{"formula": "ScF₃(100) surface at a six-coordinate site", "case": "reaction Sc* + F* + SiI4(g) → ScI* + SiFI3(g) at a top Sc atom (originally bonded to 6 F), 1.62 nm² slab cell", "xc": "HSE06-D3(BJ)//r2SCAN+rVV10", "remark": "not checked against measurements", "reaction energy of ligand uptake [eV]": -0.30}
{"formula": "O interstitial near where Al₂O₃ meets the (0001) face of Al₀.₂₅Ga₀.₇₅N", "case": "3.8 Å into the amorphous Al2O3 from interface 1, the Ga face, (0001), of Al0.25Ga0.75N against Al2O3, bonded to 2 Al + 1 O at charge 0, bonded to 3 Al at charge -2, Fermi level at the VBM of Al0.25Ga0.75N, against O2 molecules", "xc": "r²SCAN", "remark": "one site in one model; not checked against measurements", "defect formation energy E_f for q = 0 [eV]": 0.41, "defect formation energy E_f for q = -1 [eV]": 1.32, "defect formation energy E_f for q = -2 [eV]": 2.23}
{"formula": "first TS of the aqueous Sn(OH)-OSnOH + H₃PO₄ reaction (Sn-O bond breaking, cluster model of SnO)", "case": "3 further explicit waters, etchant at 1 mol/L, a path on which the metal first binds the new group; at this point: Sn-O forms", "xc": "ωB97M-V/SMD//B3LYP-D4", "Sn-O WBO (bond to leaving group)": 0.48, "IAO charge on the central Sn atom [e]": 1.13, "leaving-oxygen IAO charge [e]": -0.86, "Wiberg bond order (WBO) of the forming tin–oxygen bond": 0.10}
{"formula": "HfSiO₄", "sg": "I4₁/amd, tetragonal", "case": "La_{Hf}-Y_{Hf} complex, charge 0, spin 1, about C1 symmetry, nucleus: Y with 8 O at 2.19 to 2.60 Å, part of the defect, 5.77 Å from the atom with the most spin", "xc": "r2SCAN on HSE06 geometries", "remark": "the defect's images may have set the spin's place; the isotropic part lacks core polarization", "⁸⁹Y isotropic hyperfine coupling constant [MHz]": 2.38, "⁸⁹Y uniaxial hyperfine constant (A∥ − a_iso)/2 [MHz]": -0.98}
{"formula": "amorphous gallium-zinc oxide (5:1 Ga:Zn)", "case": "O atom (bonded to 2 Ga and 1 Zn; 2.97 Å from the defect) at interstitial H (charge -1; as H on metal; nearest metals Ga at 1.6 Å, Ga at 2.1 Å, Ga at 2.5 Å, Ga at 3.0 Å and Ga at 3.7 Å)", "xc": "LAK on r2SCAN geometries", "remark": "such values missed their lab check; a learned potential made the glass; usually not the lowest form at this charge; includes a lasting rearrangement of the glass", "C_Q(¹⁷O) [MHz]": 4.50}
{"formula": "the reaction CH2CCHC* → CH2C* + CHC* on Ir(111) precovered with 3.9 O per nm²", "case": "1.03 nm² cell", "xc": "rev-vdW-DF2", "remark": "this method missed its lab check on clean surfaces' barriers", "Ea from the adsorbed reactant [eV]": 1.44, "reverse barrier referenced to the products adsorbed separately [eV]": 0.90, "transition-state destabilisation relative to the clean surface, both energies referenced to the gas (positive = less stable) [eV]": 0.37}
{"formula": "a-GeO₂", "case": "one H2 molecule, at one cell's bottleneck, in a ring of 11 Ge and 11 O atoms, centred 2.15 Å from the nearest atom of the undisturbed glass, closest contact H to O 2.08 Å", "xc": "r2SCAN on r2SCAN+rVV10 geometries", "remark": "not checked against measurements; a learned potential made the glass", "gas permeation barrier, taken as the maximum insertion energy along the easiest path through the glass with respect to the free gas [eV]": 0.65, "bottleneck energy of the easiest diffusion path through the glass, relative to the most stable site [eV]": 0.68}
{"formula": "hydrolytic cleavage of the Si-O linkage of Si(CH₂OH)(OH)₂-OSiH₃ by H₃O⁺(aq) (cluster model, low-k film or silane monolayer)", "case": "explicit solvation by 3 further H2O, 1 mol dm⁻³ etchant, by an associative mechanism", "xc": "ωB97M-V/C-PCM//B3LYP-D4", "remark": "this method missed its lab check; probably too high, as the hydronium must stay beside the bond", "Gibbs energy change ΔG for forming the prereaction complex from the separated reactants at 25 °C [kJ mol⁻¹]": 22.7, "G_rel of the intermediate (adduct, 25 °C, separated reactants as reference) [kJ mol⁻¹]": 75.3, "Gibbs free energy of the product complex relative to the separated reactants at 25 °C [kJ mol⁻¹]": 55.9}
{"formula": "amorphous indium-gallium oxide (1:5 In:Ga)", "case": "O atom (bonded to 1 In and 2 Ga; 3.95 Å from the defect) at an O vacancy (charge +2; the missing O was bonded to 1 In and 2 Ga; nearest metals Ga at 2.4 Å, Ga at 2.6 Å, In at 2.6 Å, In at 3.0 Å and Ga at 3.1 Å)", "xc": "HSE06 on r2SCAN geometries", "remark": "such values missed their lab check; a learned potential made the glass; includes a lasting rearrangement of the glass", "C_Q(¹⁷O) [MHz]": 1.92}
{"formula": "zinc-blende SiGe", "sg": "F-43m", "case": "vacancy of Si next to interstitial H, an ordered alloy, net spin 0 μB at charge +1 and 1 μB at charge 0", "xc": "HISS", "remark": "such values missed their lab check", "Franck–Condon energy EFC in final charge state +1, from the ground-state geometry of initial charge state 0 [eV]": 0.16, "dimensionless Huang–Rhys coupling constant S for the defect relaxing in charge state +1 from its charge 0 geometry": 14, "1D effective phonon energy ħΩ, charge +1, +1/0 CCD [meV]": 12, "Franck–Condon energy EFC in final charge state 0, from the ground-state geometry of initial charge state +1 [eV]": 0.06, "dimensionless Huang–Rhys coupling constant S for the defect relaxing in charge state 0 from its charge +1 geometry": 4.7, "1D effective phonon energy ħΩ, charge 0, +1/0 CCD [meV]": 12}
{"formula": "amorphous In-Ga-Zn oxide (In:Ga:Zn = 1:2:1)", "case": "Zn atom (bonded to 4 O at 1.91 to 2.04 Å), defect-free, quenched sample 6", "xc": "r²SCAN", "remark": "such values missed their lab check; a learned potential made the glass", "⁶⁷Zn C_Q [MHz]": -15.7, "asymmetry parameter of the nuclear quadrupole interaction": 0.89}
{"formula": "As substituting for Ga near the interface between Al₂O₃ and As-terminated In₀.₅Ga₀.₅As(001)", "case": "2.3 Å deep in In₀.₅Ga₀.₅As, interface 1, top As-terminated In₀.₅Ga₀.₅As(001)/Al₂O₃ interface", "xc": "HISS", "remark": "one site in one model; the same calculation in HSE06 missed its lab check", "+2/+1 CTL relative to the In₀.₅Ga₀.₅As VBM [eV]": 0.15, "+1/0 CTL relative to the In₀.₅Ga₀.₅As VBM [eV]": 0.43}
{"formula": "m-phase HfO₂ (P21/c) containing yttrium at 6.25% and phosphorus at 6.25% of all cations", "case": "fully relaxed Hf₂₈Y₂P₂O₆₄ supercell, one special quasi-random structure", "xc": "r2SCAN+rVV10", "monoclinic β angle [degrees]": 99.9, "cell volume divided by the number of cation sites [Å^3]": 34.92}
{"formula": "amorphous SiO₂ (4.1 OH/nm²)", "case": "etch step (*O)3Si(OH) + HF(g) + NH3(g) → (*O)2SiF(OH) + *OH + NH3(g) (HF breaking the Si-O back bond, with NH3 as the proton's relay), 1.45 nm² cell, Si site starting with 1.59, 1.61, 1.64 and 1.65 Å bonds to O", "xc": "rev-vdW-DF2//r2SCAN+rVV10", "remark": "r2SCAN+rVV10 missed its lab check on barriers; one patch of a glass that a learned potential made; one site of one small amorphous model; the surface is metastable, as it has a lower form", "reaction barrier with respect to the adsorbed reactant [eV]": 0.90, "apparent activation barrier relative to the separated reactants [eV]": -0.91, "activation energy of the reverse reaction, measured from the adsorbed products [eV]": 1.20, "effective barrier including desorption, defined as the largest rise from any state to a later state [eV]": 0.90}
{"formula": "the aqueous oxidation of the Si-Si bond of SiH(OH)2-SiH3 (a cluster model of silicon) by ClO⁻", "case": "3 further explicit waters, etchant at 1 mol/L, multistep oxidation", "xc": "LC-ωPBE-D3(BJ)/SMD//B3LYP-D4", "remark": "this method missed its lab check; the change with temperature is unreliable; only the oxidant's O transfer was searched, and its Cl transfer may be much faster", "base-10 logarithm of the per-bond Eyring rate in s⁻¹ at 80 °C and an etchant concentration of 1 mol L⁻¹": 2.7}
{"formula": "Al₂Au", "sg": "Fm3̄m, cubic", "case": "unsupported (111) film with a thickness of 1.73 nm, made, 15 atomic layers, Al termination top and bottom, bulk-truncated d12(Al–Au) = 0.87 Å", "xc": "RPBE on rescaled r2SCAN geometries", "DOS at EF [states/(eV atom)]": 0.432}
{"formula": "pristine (001) facet of monoclinic-phase ZrO₂", "case": "ordered monolayer of the phosphonic acid C10H6F17O3P (R-PO(OH)2 → RPO3H* + H*, R = 1H,1H,2H,2H-perfluorodecyl, H* on a surface anion), molecules packed at 3.73 per nm², 1 to a cell", "xc": "rev-vdW-DF2", "number of gauche defects in the tails [per cell]": 0, "number of adsorbate–surface bonds averaged over the molecules [per molecule]": 3, "average O(molecule)–Zr(surface) bond distance [Å]": 2.33}
{"formula": "reaction Ti(N(CH3)2)3(Cp)* → Ti(N(CH3)2)2(Cp)* + N(CH3)2* on Si/Ti-terminated C54-TiSi2(131) (axes a < b < c)", "xc": "r2SCAN+rVV10//rev-vdW-DF2", "remark": "the same calculation in rev-vdW-DF2 missed its lab check; an adsorbate's ring lies on the surface, and has nearly left its metal", "Ea from the adsorbed reactant [eV]": 1.04}
{"formula": "O/Ru(0001) at θ = 1/4 ML, hcp hollow sites, (2×2)", "case": "band of the C-H stretch of CH2 bonded to C and two Ru (the higher in wavenumber of 2 such; one mode per cell) at the reacting site after the step ZnEt2 → ZnEt* + Et*, 1.0 nm² per periodic cell", "xc": "GGA-PBEsol", "remark": "not checked against measurements; the product may have lower forms", "absolute IR intensity A per cell (E-field perpendicular to the surface) [km/mol]": 0.0}
{"formula": "cubic Sc2O3", "sg": "Ia-3", "case": "interstitial Ar", "xc": "DD-RSH-CAM", "remark": "the carriers may be the host's own; a lower state may be missing; the host's gap may be too wide; this method missed its lab check", "acceptor ionization energy (0/-1) [eV]": 6.23, "acceptor level (0/-1) below Ec [eV]": 1.05, "double acceptor level (-1/-2) above Ev [eV]": 6.54, "double acceptor level (-1/-2) below Ec [eV]": 0.74}
{"formula": "otherwise clean Si0.75Ge0.25(001)-2×1", "case": "band of the bend of SiH bonded to three Si (2 modes per cell) at the reacting site before the step Cl* + H* → HCl(g) (at the two atoms of one dimer (Si-Cl and Si-H)), 2.4 nm² cell", "xc": "r2SCAN+rVV10", "harmonic freq. (intensity-weighted avg.) [cm^-1]": 622, "harmonic freq. (deuterated, H → D) [cm^-1]": 457}
{"formula": "amorphous In2O3", "case": "reaction In-O + H2 → In-H + H-O of one molecule with one In-O bond, at one 2.11 Å bond picked for a low transition state, with the attacked In bonded to 5 O, and the leaving O to 4 In at angles of 105°, 109° and 121° to the bond", "xc": "PBE0-D3(BJ) on r2SCAN+rVV10 geometries", "remark": "a learned potential made the glass", "theoretical Eg (Γ point, unreacted cell without the molecule) [eV]": 2.84}
{"formula": "MoBr₄* dissociation to MoBr₃* + Br* on the (110) face of Si-terminated Mo₃Si carrying 7.4 CH₃ per nm²", "case": "slab cell with a surface area of 1.35 nm²", "xc": "optB88-vdW//rev-vdW-DF2", "remark": "the same calculation in rev-vdW-DF2 missed its lab check on clean surfaces' barriers; the layer has a lower arrangement that the search missed; the barrier may be far too high, as the top wasn't joined to the reactant; any barrier to entering the layer is left out; no saddle, as the path falls straight to the products", "maximum energy along the proposed reaction path, relative to the gas-phase reactant [eV]": 0.42}
{"formula": "clean Ti(0001)", "case": "surface Ti atom (bonded to 2 H and 9 Ti, and to 2 C of the adsorbate; 0.5 Å above the adsorbate-free surface's top heavy atom) beside reacted SiMe3(NHSiMe3) (split into C6H12NSi2 (on Ti) and 7 × H (on Ti)), surface concentration Γ = 0.84 nm⁻²", "xc": "r2SCAN+rVV10", "remark": "other products may be lower", "shortest Ti-H bond distance [Å]": 1.93, "largest bond length d(Ti–H) [Å]": 1.95, "smallest bonded Ti–Ti distance [Å]": 2.84, "d_max(Ti–Ti) [Å]": 3.25, "shortest Ti–C bond length to the adsorbate [Å]": 2.13, "length of the longest titanium–carbon bond to the adsorbed species [Å]": 2.14}